DFT results

[PET-MAD-S 1.6 (machine-learned potential)] RuAg2Zn5 (space group #69), neutral Ru vacancy (V_Ru), 32-atom supercell, referenced to the pure elements: defect formation energy = 0.79 eV
[MACE-MPA-0 (machine-learned potential)] CsAg3Se2 (space group #12), neutral Ag vacancy (V_Ag) (next to 7 Ag and 3 Se), 36-atom supercell, referenced to the pure elements: defect formation energy = 0.34 eV
[OFR2] CaPt4Si2 (space group P42/mnm), neutral Pt-on-Si antisite, 28-atom cell, from the pure elements (remark: doubtful: it includes the strain energy of another functional's geometry): defect formation energy = 1.71 eV
[r2SCAN+SOC] Ta2NbIr (space group #131), neutral Nb-on-Ir antisite (Nb_Ir), 32-atom supercell, referenced to the pure elements (remark: doubtful: it includes the strain energy of another functional's geometry): defect formation energy = 2.32 eV
[mBEEF] ordered Hf0.25Ti1.75N (space group #44), neutral N vacancy (V_N) (site 3 of 3), 36-atom supercell, referenced to the pure elements (remark: doubtful: it includes the strain energy of another functional's geometry): defect formation energy = 4.29 eV
[r²SCAN] YRh5SnP2 (space group P4/mmm), neutral N interstitial, 36-atom cell, from the pure elements: defect formation energy = 0.50 eV
[PBEsol] Mo2N3 (space group #8), neutral Mo vacancy (V_Mo) (site 1 of 3), N-rich limit, 30-atom supercell: defect formation energy = 5.58 eV
[HSE06] Ca2RhPt3Sn4 (space group P-4m2), neutral Sn vacancy (site 1 of 3), 30-atom cell, from the pure elements (remark: doubtful: it includes the strain energy of another functional's geometry): defect formation energy = 1.76 eV
[BEEF-vdW] Ta2Al (space group I41/amd), neutral N interstitial, 24-atom cell, Al-rich (remark: doubtful: it includes the strain energy of another functional's geometry): defect formation energy = -0.98 eV
[r²SCAN] La2PtPd5 (space group Pbam), neutral La-on-Pd antisite (site 3 of 3), 32-atom cell, from the pure elements: defect formation energy = 0.93 eV
[r2SCAN+D3(BJ)-ATM] La2AgCu3As4 (space group P-4m2), neutral O interstitial, 30-atom cell, from the pure elements: defect formation energy = -2.14 eV
[PET-OMat-S (machine-learned potential)] Tl3FeCl5 (space group #69), neutral Tl vacancy (V_Tl) (9-fold site), 36-atom supercell, referenced to the pure elements: defect formation energy = 0.68 eV